{"compound": "L12 Pt3Sc", "space_group": "Pm-3m", "system": "V_Sc⁰ defect, under scandium-rich conditions", "method": "r2SCAN", "formation energy E_f [eV]": 5.47}
{"compound": "rhombohedral Mg2Li2GeTe", "space_group": "R-3m", "system": "V_Te⁰ defect, under tellurium-rich conditions", "method": "r2SCAN+rVV10", "formation energy E_f [eV]": 3.95}
{"compound": "orthorhombic AuBa3O4", "space_group": "Pmma", "system": "V_O⁰ defect, under oxygen-rich conditions", "method": "r2SCAN+rVV10", "formation energy E_f [eV]": 2.28}
{"compound": "Ca8Sn2Te9", "space_group": "P-3m1", "system": "neutral Ca vacancy, Ca-rich", "method": "r2SCAN", "formation energy E_f [eV]": 4.67}
{"compound": "orthorhombic Al2Sr3N4", "space_group": "Pnna", "system": "V_N⁰ defect, under nitrogen-rich conditions", "method": "r2SCAN+rVV10", "formation energy E_f [eV]": 4.01}
{"compound": "trigonal MoSeS (molybdenum sulfide selenide)", "space_group": "P3m1", "system": "V_Mo⁰ defect, under molybdenum-rich conditions", "method": "r2SCAN+rVV10", "formation energy E_f [eV]": 6.30}
{"compound": "monoclinic W12Y5NaO32", "space_group": "P2/m", "system": "V_W⁰ defect, under tungsten-rich conditions", "method": "r2SCAN", "formation energy E_f [eV]": 1.28}
{"compound": "NaCa3GeSe3", "space_group": "I-43m", "system": "neutral Se vacancy, Se-rich", "method": "r2SCAN", "formation energy E_f [eV]": 4.80}
{"compound": "hexagonal LiNbO2 (lithium niobite)", "space_group": "P-6m2", "system": "V_Nb⁰ defect, under niobium-rich conditions", "method": "r2SCAN", "formation energy E_f [eV]": 3.44}
{"compound": "orthorhombic CdHgOSe", "space_group": "Pca21", "system": "V_Cd⁰ defect, under cadmium-rich conditions", "method": "r2SCAN", "formation energy E_f [eV]": 2.77}
{"compound": "orthorhombic Be3PbO4", "space_group": "Ama2", "system": "V_O⁰ defect, under oxygen-rich conditions", "method": "r2SCAN", "formation energy E_f [eV]": 5.76}
{"compound": "Sc2AlSiSe4", "space_group": "P-3m1", "system": "neutral Se vacancy, Se-rich", "method": "HSE06", "formation energy E_f [eV]": 3.92}
{"compound": "orthorhombic Pt5Co3", "space_group": "Cmmm", "system": "V_Pt⁰ defect, under platinum-rich conditions", "method": "r2SCAN", "formation energy E_f [eV]": 1.66}
{"compound": "cubic Pt3Th", "space_group": "Pm-3m", "system": "V_Pt⁰ defect, under platinum-rich conditions", "method": "r2SCAN", "formation energy E_f [eV]": 1.45}
{"compound": "tetragonal ZnPd5Ni4Ti2", "space_group": "P4/mmm", "system": "V_Ti⁰ defect, under titanium-rich conditions", "method": "r2SCAN", "formation energy E_f [eV]": 3.74}
{"compound": "cubic IrBa2LiO6", "space_group": "Fm-3m", "system": "V_O⁰ defect, under oxygen-rich conditions", "method": "r2SCAN", "formation energy E_f [eV]": 1.04}